With rev-vdW-DF2, we obtain for Ti(HCl)(NH2)CpCl2 adsorbed on N/Ti-terminated TiN(100) (remark: some starts fell apart, so it may be short-lived) a d_min(Cl–Ti), adsorbate Cl to surface Ti of 2.57 Å, a d_min(N–Ti), adsorbate N to surface Ti of 2.23 Å, a maximum Ti-C bond length within the adsorbate of 2.39 Å, a length of the longest C-C bond within the adsorbed species of 1.42 Å, a maximum Ti-Cl bond length within the adsorbate of 2.79 Å and a length of the Cl–H bond in the adsorbed state of 1.42 Å.

Calculations on the gas-phase reaction Li(OiPr) → Li(OH) + propene with PBE0-D3(BJ) (remark: not checked against measurements) yield a ΔH‡ (298 K), one step of 235.0 kJ/mol and a STS − S_reactants at 298 K and 1 bar, single step of 1 J/(mol K).

Calculations on a Zn atom (bonded to 4 O; 3.17 Å from the defect) (the lower in coupling of 2 such) at an O vacancy holding two H (charge +2; as one H on metal and a hydroxyl; the missing O was bonded to 3 In and 1 Zn; nearest metals Zn at 1.9 Å, In at 2.2 Å, In at 2.2 Å, In at 2.7 Å and Zn at 3.3 Å) in amorphous In-Zn mixed oxide with a molar In-to-Zn ratio of 1:1 with r²SCAN (remark: such values missed their lab check; a learned potential made the glass; the structure isn't a minimum in HSE06) yield a ⁶⁷Zn quadrupolar coupling constant C_Q of -18.4 MHz and an asymmetry parameter η of the electric field gradient tensor of 0.27.

With r²SCAN, we obtain for an In atom (bonded to 5 O and 1 H; to 6 O without the defect; 1.97 Å from the defect) at an O vacancy holding two H (charge 0; as two H on metals; the missing O was bonded to 1 In and 2 Ga; nearest metals Ga at 1.8 Å, In at 2.1 Å, Ga at 2.9 Å, Ga at 3.0 Å and Ga at 3.3 Å) in amorphous In-Ga mixed oxide with a molar In-to-Ga ratio of 1:1 (remark: not checked against measurements; a learned potential made the glass; includes a lasting rearrangement of the glass; with the core hole its sign may differ) an initial-state In 1s core-level shift (CLS) from the mean In binding energy in the defect-free film of 0.20 eV and an initial-state ΔBE(In 1s) vs. the same atom without the defect of 0.29 eV.

With rev-vdW-DF2//r2SCAN+rVV10, we obtain for the reaction H2S(g) → SH* + H* (dissociative adsorption) at the two atoms of one dimer (bare Ge and bare Ge) on otherwise H-covered Ge(001)-2×1 (2.56 nm² cell) (remark: not checked against measurements) a ΔE_ads before reaction (negative if bound) of -0.59 eV and an E(product) − E(separated reactants) of -1.49 eV.

Calculations on the tetragonal (P42/nmc) phase of HfO₂ doped with Gd on 6.25% of cation sites, with 1.56% of the O sites vacant for charge compensation (-1% biaxial strain relative to the polar phase's (111) plane, lowest-energy orientation for this phase, one Hf₃₀Gd₂O₆₃ SQS cell) with r²SCAN (remark: not checked against measurements; the tetragonal cell is distorted, and is tetragonal only on average) yield a shortest axis of the pseudocubic unit cell of 5.091 Å, an intermediate axis length of the pseudocubic unit cell of 5.117 Å and a longest edge of the pseudocubic cell of 5.173 Å.

Calculations on the gas-phase dissociative ionization e⁻ + Hf(OtBu)4 → Hf(OtBu)3⁺ + OtBu + 2 e⁻ with B2GP-PLYP-D3(BJ)//ωB97X-D3(BJ) (remark: not checked against measurements) yield a thermodynamic threshold (T = 0 K) of 10.92 eV.

Calculations on the reaction O-Hf(NEtMe)3* + OH → O-Hf(NEtMe)2(OH)* + NEtMe (ligand's substitution by a radical; following O-H* + Hf(NEtMe)4 → O-Hf(NEtMe)3* + HNEtMe; the grafted Hf is bonded to one O and one OH of the surface) on silanol-terminated SiO₂(101) in the α-cristobalite structure, αOH = 4.9 OH/nm² (single silanols only) (cell cross-section 1.63 nm² parallel to the surface) with ωB97M-V//r2SCAN+rVV10 (remark: not checked against measurements) yield a reaction energy ΔE, separated reactants → separated products of -1.61 eV.

Calculations on a free-standing (001) film of 6 cation layers cut from tetragonal (P42/nmc) HfO2 (indexed on a 3.6 × 3.6 × 5.2 Å cell, with 2 HCl taken up on each face per 25 Å² cell) with HSE06 on r2SCAN+rVV10 geometries (remark: not checked against measurements) yield a surface energy (mean of both faces, relative to the crystal and free HCl at 0 K) of -0.06 J m-2, a ΔE vs. bulk m-phase (P21/c) and free HCl at 0 K of 138.7 meV per cation, a bulk energy of the parent phase with respect to monoclinic P21/c bulk of 154.7 meV per cation and a ΔE_ads per HCl vs. the bare slab (exothermic if negative) of -1.102 eV.

With HSE06, we obtain for Fe replacing Si in sinoite (Si₂N₂O) (charge -1, spin 5/2, about C1 symmetry, nucleus: N with 2 Si at 1.67 to 1.68 Å and 1 Fe at 1.89 Å, 1.89 Å from the atom with the most spin) a ¹⁴N A-tensor eigenvalue of smallest magnitude of 2.62 MHz, a ¹⁴N HFC principal value Aii (second largest in magnitude) of 4.29 MHz, a largest-magnitude principal component of the nitrogen-14 hyperfine interaction of 5.86 MHz and a core polarisation term of the ¹⁴N isotropic HFCC of -1.49 MHz.

Calculations on diffusion of the N vacancy along the (10-13) twin boundary in WC-type TaN with RPBE (remark: not checked against measurements) yield a migration energy along [12̄10] of 1.82 eV, a migration energy along [303̄2̄] of 4.02 eV, an excess migration barrier over bulk for the easiest direction of -1.95 eV and a migration barrier in the easiest direction minus the bulk's, plus the segregation energy of -4.33 eV.

With r2SCAN+rVV10//rev-vdW-DF2, we obtain for C2H4 adsorbed on Ru/Si-terminated CsCl-type RuSi(110) (remark: the same calculation in rev-vdW-DF2 missed its lab check) an adsorption energy E_ads (negative = bound) of -1.08 eV and a ΔE_form (ref. CH₄(g) and H₂(g)) of 1.53 eV.

Calculations on Mo on B's site in cubic BAs (space group F-43m) (charge +1, 2 unpaired electrons, no free-carrier scattering, 1e20 defects/cm³) with r2SCAN + T-matrix and Boltzmann transport (remark: this method missed its lab check on dopants that give free carriers; leaves out scattering by the defect's spin or reorientation) yield a 300 K lattice thermal conductivity with phonon MFPs boundary-limited to 20 nm of 17.0 W m⁻¹ K⁻¹, a 300 K lattice thermal conductivity with phonon MFPs boundary-limited to 100 nm of 39.8 W m⁻¹ K⁻¹ and a 300 K lattice thermal conductivity with phonon MFPs boundary-limited to 1000 nm of 67.0 W m⁻¹ K⁻¹.

With r2SCAN on r2SCAN+rVV10 geometries, we obtain for a Cl atom (bonded to Si, and to Zn of the surface) of intact adsorbed SiCl4 on clean amorphous InGaZnO₄ surface (surface coverage 0.86 nm⁻²) (remark: one small patch, and a learned potential made the glass; at best metastable, as a reacted form is lower) a Bader charge on Cl in the ground state of -0.67 e, a Bader charge of Cl with the core hole (hole charge included) of 0.02 e and a Bader electrons gained by the adsorbate upon core-hole creation (overestimates the charge transfer) of 0.22.

Calculations on one Ir atom on free-standing nanoporous graphene with a F-terminated one-ring pore (6 C atoms removed, 6 rim atoms each bonded to one F) with r2SCAN+rVV10 (remark: not checked against measurements; a trap on the path costs more to leave; the highest hop lies on one face, not in the crossing) yield an energy barrier for passing through the monolayer from the landing site of 1.58 eV.

With RPBE, we obtain for Ir (space group No. 225) (pure shear stress on the (111) plane in the [11̄0] direction) (remark: past the first instability in r2SCAN) a τ_true at shear strain γ = 12.2% of 19.1 GPa, a τ_true at shear strain γ = 14% of 19.9 GPa, a τ_true at shear strain γ = 15.8% of 19.8 GPa and a τ_true at shear strain γ = 17.5% of 18.7 GPa.